DFT results

According to r2SCAN+rVV10, monoclinic In2TeSe2 (space group Cc) has a volume of 31.4 Å3/atom.

According to r²SCAN, the (131) surface of ScNiSi2 (space group Cmcm) (no spin) has a specific surface energy of 1.45 J/m2.

According to r2SCAN+rVV10, tetragonal InCuGeSe4 (space group I-4) has a me* of 0.14 mₑ.

At the r²SCAN level, rhombohedral thallium yttrium gallium sulfide (TlY2GaS4) (space group R-3m) shows an optical dielectric constant calculated with r2SCAN of 6.89.